crystal; symmetry; method; remark; result
Zn2GaO2N; Cmc21; DFT (r2SCAN); -; largest eigenvalue of κ_lat (r2SCAN, phonon BTE, T = 300 K) 40.19 W m⁻¹ K⁻¹
Dy2O2Te; I4/mmm; hybrid DFT (HSE06); without LO-TO splitting; highest Γ-point phonon frequency 526 cm-1
CuTi2O2(PO4)2; P21/c; hybrid DFT (HSE06); with a line 87% as strong at 1058 cm⁻¹; HSE06 frequency of the most intense IR mode 712 cm-1
rhombohedral BiFeO3; R3c; r2SCAN, with HSE06's ε∞; -; "highest zone-centre vibrational frequency including the LO shift 630 cm-1; static birefringence 2.092"
CuV5O12; C2/m; r2SCAN+U; -; "largest local moment 0.79 μB; magnetisation μ0M 0.24 T; energy by which FM order is favored over the best competing order 2 meV per magnetic atom"
HfZr5N5; C2/m; r2SCAN with the coupling to phonons; -; r2SCAN Sommerfeld coefficient 17.90 mJ/(mol K²)
Sc3InS6; R3; AMSET without the carriers' screening of phonons (r2SCAN's bands fitted to HSE06's, with spin-orbit coupling); -; "ratio of POP to total scattering rate for holes in the pristine crystal at T = 900 K 98 %; best-to-worst-axis S²σ ratio at 900 K from AMSET, at the hole concentration that maximises the best-axis S²σ 1.3; maximum p-type power factor along the best axis at 900 K from AMSET 7.7 μW/(cm K²); electrical conductivity σ computed with AMSET for 10¹⁹ cm⁻³ hole doping at 900 K 4 S/cm; AMSET-calculated mobility at 900 K for a hole concentration of 10¹⁹ cm⁻³ 3 cm2/V·s"
hcp Sc; -; r2SCAN+rVV10; -; "largest local moment 0.45 μB; magnetisation μ0M 0.32 T; magnitude of the spin polarisation P at the Fermi energy 16 %; energy by which FM order is favored over the best competing order 14 meV per magnetic atom"